Simulation summary

A (24-1)-oriented surface of sodium yttrium oxide (NaYO2) (#15) was studied in DFT-r2SCAN, where its E_surf equals 0.84 J m⁻².
LiY12Co6 (Im-3) was studied in DFT-r2SCAN, where its formation energy from the elements equals -0.04 eV/atom.